DFT results

SevenNet-l3i5+D3(BJ) (machine-learned potential) gives Si3Ge5O16 in P1 a V/N of 12.7 Å^3/atom.
PBEsol predicts that the (100) face of tetragonal WMo in P4/nmm (thickness t = 8.9 Å) (remark: doubtful) has an electronic DOS in a window of about ±0.2 eV centered on the Fermi energy of 0.843 states/eV per atom.
HSE06+D3 predicts that a two-dimensional crystal of monoclinic Hf2S3Se in Pm (1-layer) has a calculated minimum direct band gap of 1.772 eV.
PET-OMat-S (machine-learned potential) gives VTaO4 in P21/c a V/N of 11.6 Å^3/atom.
PBEsol predicts that Ba6Pt2Au in P-31m has a lowest zone-center optical phonon frequency (negative if imaginary) of 32.78 cm^-1.
PBEsol predicts that the As_Al defect in tetragonal Pt3Al in P4/mbm (sublattice concentration 1/8) has an electronic DOS in a window of about ±0.4 eV centered on the Fermi energy of 0.491 states/eV per atom.
r2SCAN predicts that the (0001) face of rhombohedral Co3Ga4 in R-3m (thickness t = 6.4 Å) has a work function φ of 4.65 eV.
HSE06 predicts that the Sb_Hg defect (site 1 of 2) in monoclinic AgHg2InS4 in Cm (sublattice concentration 1/8) has a ΔE_sub of 1.37 eV.
PBEsol gives Zn substituting for Ge in TaGe2 in P3212 (1 in 18) a ΔE_sub of 0.17 eV.
HSE06+D3(BJ) predicts that the neutral v_Se defect (site 3 of 4) in trigonal W3VS4Se4 in P3m1 (36 atoms per supercell) has an electronic DOS in a window of about ±0.4 eV centered on the Fermi energy of 0.046 states/eV per atom, a spin polarization near EF of 20.57 %, a cell spin magnetic moment of 3.038 Bohr magnetons and a max. atomic spin moment ms of 1.139 Bohr magnetons.
r2SCAN predicts that a neutral Si-on-C antisite in Sc3SiC in Pm-3m (35-atom cell, from the pure elements) has an energy of formation of 4.27 eV.
PET-MAD-S 1.6 (machine-learned potential) gives tetragonal ZrTaSi in P4/nmm a formation enthalpy of -0.75 eV atom⁻¹.